According to GGA-PBEsol, the (11-20) surface of KO3Br [R3m] (11.8 Å film) has an E_vac − E_VBM of 6.53 eV.

According to rVV10, an atomically thin sheet of In2SeS [P6_3mc, #186] (3 monolayers) (remark: doubtful) has an E_vac − E_VBM of 6.11 eV.

At the PBE+D3(BJ) level, an atomically thin sheet of rhombohedral bismuth selenide [R-3m, #166] (3 monolayers) shows an E_vac − E_VBM of 5.49 eV.

At the rSCAN level, a sheet of SnGeSe2 [Pmc21] (2 layers) (remark: doubtful) shows an E_vac − E_VBM of 5.13 eV.

At the revTPSS level, the (110) face of LaSO [Cmce, #64] (d_slab = 10.7 Å) shows an E_vac − E_VBM of 3.50 eV.

At the DFT-LDA level, a neutral Hf-site vacancy in a sheet of HfSSe (simulation box of 36 atoms) shows an E_vac − E_VBM of 6.35 eV.

At the GGA-PBEsol level, the (010) surface of InGa3As3Sb [Cm] (6.3 Å film) shows an E_vac − E_VBM of 4.93 eV.

At the PBE+D3 level, the (110) surface of Si2CGe [Pmc21] (6.0 Å film) shows an E_vac − E_VBM of 4.85 eV.

At the r2SCAN meta-GGA level, the (001) surface of PdSe2 [Pa-3] (6.2 Å film) shows an E_vac − E_VBM of 5.32 eV.

At the PBE0@PBE level, the (11-20) face of magnesium zinc oxide (MgZnO2) [R-3m, #166] (d_slab = 6.1 Å) shows an E_vac − E_VBM of 6.70 eV.

According to r2SCAN+rVV10, an atomically thin sheet of Mo2SSe3 [Pmn2_1, #31] (layer number N = 1) (remark: doubtful) has an E_vac − E_VBM of 5.86 eV.

At the GGA-PBE level, the (001) face of silver perrhenate scheelite (d_slab = 11.6 Å) shows an E_vac − E_VBM of 7.45 eV.